Simulation summary

formula & case & theory & remark & result \\
\hline
a-SiO$_2$ with 2.1 OSiMe3/nm² and 2.1 OH/nm² & etch step (*O)3Si(OSi(CH3)3) + HF(g) + HF(g) → (*O)3SiF + HF(g) + Si(CH3)3(OH)(g) (HF replacing OSi(CH3)3, with a second HF as the proton's relay), four-coordinate Si site, Si-O = 1.59/1.61/1.65/1.65 Å in the initial state, 1.59 Å bond dissociates, 1.45 nm² periodic cell & r2SCAN+rVV10 & one patch of a glass that a learned potential made; one site of one small amorphous model; the product has a lower form & highest occupied energy level of the slab relative to vacuum after the reaction step and removal of any gaseous product -7.19 eV; slab LUMO energy vs. vacuum after reaction, with any gas-phase product removed -1.58 eV; outward surface dipole change per cell from before to after the step, with any gas-phase product removed -0.14 e Å \\
(2×1) Ge(100) with one hydrogen atom chemisorbed on each atom of the surface dimers & etch step (*Ge)2(*GeH)GeF + F2(g) → (*Ge)(*GeH)GeF2 + *GeF (F2 breaking the Ge-Ge back bond), A$_{cell}$ = 1.28 nm² & r2SCAN+rVV10 & its k-points omit Γ, so the gap may be too wide & energy of the highest occupied state of the initial slab, referenced to vacuum -5.22 eV; energy of the lowest unoccupied state of the initial slab, referenced to vacuum -3.83 eV; highest occupied energy level of the slab relative to vacuum after the reaction step and removal of any gaseous product -5.59 eV; slab LUMO energy vs. vacuum after reaction, with any gas-phase product removed -4.16 eV \\
Si(110), with one F on each top Si atom & etch step F2(g) → F (on the site's own Si and its neighbour Si) + F (on the site's own Si), with the surface's Si-Si (the named bond) parted (the first reaction of F2 near the Si-Si chain bond of (*Si)(*SiF)SiF2; once the site has reacted with 1 F2), 1.25 nm² cell & r2SCAN+rVV10 & its k-points omit Γ, so the gap may be too wide & energy of the highest occupied state of the initial slab, referenced to vacuum -7.08 eV; energy of the lowest unoccupied state of the initial slab, referenced to vacuum -5.07 eV \\
β-Si3N4(0001) with 6.0 NH2 and 6.0 NH per nm² & reaction N-H* + N-Ta(NH2)4* → (N)2Ta(NH2)3* + NH3 (condensation; following N-H* + TaCl5 → N-TaCl4* + HCl and then N-TaCl4* + NH3 → N-TaCl3(NH2)* + HCl and then N-TaCl3(NH2)* + NH3 → N-TaCl2(NH2)2* + HCl and then N-TaCl2(NH2)2* + NH3 → N-TaCl(NH2)3* + HCl and then N-TaCl(NH2)3* + NH3 → N-Ta(NH2)4* + HCl; the grafted Ta is bonded to one NH of the surface), 1.50 nm² cell & r2SCAN+rVV10 & may be largely strain & highest occupied level of the slab relative to the vacuum level after the reaction and removal of any gaseous product -4.49 eV; energy of the slab's lowest unoccupied state relative to the vacuum level after reaction and removal of any gas-phase product -1.17 eV; outward dipole moment change Δμ per cell after the reaction step, relative to the surface before it, excluding any gas-phase product -0.10 e Å \\